We ran DFT-r2SCAN on tetragonal Ba2Au3ZnGe4 (No. 115) and found that its field gradient Vzz (Ba) is 4.27 ×10²¹ V/m², its field gradient's asymmetry (Ba) is 0.50, its quadrupole coupling size (Ba) is 24.4 MHz, its highest NQR line (Ba) is 12.7 MHz, its field gradient Vzz (Zn) is -2.39 ×10²¹ V/m² and its field gradient's asymmetry (Zn) is 0.00.
When monoclinic Fe6Rh5Pt (No. 10) is calculated with DFT-r2SCAN, the formation energy is -0.22 eV/atom.
We ran r2SCAN+U+rVV10 on monoclinic CsFe2PuCl8 (No. 5) and found that its volume is 30.3 Å³/atom.
We ran DFT-r2SCAN on TiRhIr4 (Cmmm) and found that its mean interband ε2 from 800 to 2500 nm is 68.
When trigonal Cs3Ag2AcF9 (No. 164) is calculated with DFT-r2SCAN, the electrons per atom (filled shells, Cs 5p) is 5.9, the band centre from the Fermi level (filled shells, Cs 5p) is -7.50 eV, the electrons per atom (filled shells, Ag 4d) is 9.6, the band centre from the Fermi level (filled shells, Ag 4d) is -2.20 eV, the electrons per atom (filled shells, Ac 6d) is 0.9 and the band centre from the Fermi level (filled shells, Ac 6d) is -4.64 eV.
When monoclinic CrSbO5 (No. 15) is calculated with r2SCAN+U shifted to the HSE06 gap, the refractive index at 589 nm (at 12° from c) is 2.07, the refractive index at 589 nm (at 35° from a) is 2.22 and the refractive index at 589 nm (along b) is 2.24.
When Cs7Ni4F15 (P21/c) is calculated with r2SCAN+U, the magnetic moment is 0.00 μB/atom.
When Ba3PdPt (C2/m) is calculated with DFT-r2SCAN, the mean interband ε2 from 800 to 2500 nm is 19.
We ran r2SCAN+rVV10 on K3CePa3Se8 (R-3m) and found that its electrons per atom (filled shells, K 3p) is 6.0, its band centre from the Fermi level (filled shells, K 3p) is -15.16 eV, its electrons per atom (filled shells, Ce 5d) is 1.8, its electrons per atom (filled shells, Ce 4f) is 1.2, its band centre from the Fermi level (filled shells, Ce 4f) is -0.78 eV and its electrons per atom (filled shells, Pa 6d) is 2.4.
When rhombohedral RbTlGa2Br8 (No. 148) is calculated with r2SCAN+SOC, the valence spin splitting is 0.00 meV, the valence spin splitting coefficient α is 0.00 eV Å, the conduction spin splitting is 0.00 meV and the conduction spin splitting coefficient α is 0.00 eV Å.
When rhombohedral PmHBr2 (No. 160) is calculated with r2SCAN+rVV10 shifted to the HSE06 gap, the refractive index at 589 nm (across c) is 2.18 and the refractive index at 589 nm (along c) is 2.07.
When orthorhombic Ti3Al (No. 59) is calculated with DFT-r2SCAN, the interband ε2 (0.5 eV) is 67, the interband ε2 (0.75 eV) is 46, the interband ε2 (1 eV) is 39, the interband ε2 (1.25 eV) is 33, the interband ε2 (1.5 eV) is 27 and the interband ε2 (2 eV) is 24.
When triclinic Sr3Ca5Mn5Ti3O24 (No. 1) is calculated with r2SCAN+U, the magnetic moment is 0.07 μB/atom.
When hexagonal Cs2K12Se7 (No. 174) is calculated with r2SCAN+rVV10, the nearest neighbours (K–Se) is 3.15 Å and the nearest neighbours (Cs–Se) is 3.97 Å.
We ran DFT-r2SCAN on monoclinic LaAgC (No. 12) and found that its reflectance (450 nm) is 38 %, its reflectance (550 nm) is 48 %, its reflectance (633 nm) is 49 % and its reflectance (650 nm) is 49 %.
We ran DFT-r2SCAN on rhombohedral CdZnIn4O8 (No. 160) and found that its electron density of states mass is 0.20 m_e, its effective density of conduction states at 300 K is 2.2e+18 per cm³, its distance to the next conduction band is 3.83 eV, its hole mass is 3.9 m_e, its hole density of states mass is 9.8 m_e and its effective density of valence states at 300 K is 7.7e+20 per cm³.